Computed values

r2SCAN+rVV10 run on theta-Al₂O₃ (2̄01) slab model (space group C2/m, 6 cation layers, no substrate), indexed on a 11.8 × 2.9 × 5.6 Å cell, 2×1 cell, with 4 H2O taken up on each face per 41 Å² cell (remark: not checked against measurements) finished: cation Bader charge averaged over cation layer 1 on both sides (layer 1 = outermost) = 2.50 e, cation Bader charge averaged over cation layer 2 on both sides (layer 1 = outermost) = 2.50 e, cation Bader charge averaged over cation layer 3 on both sides (layer 1 = outermost) = 2.50 e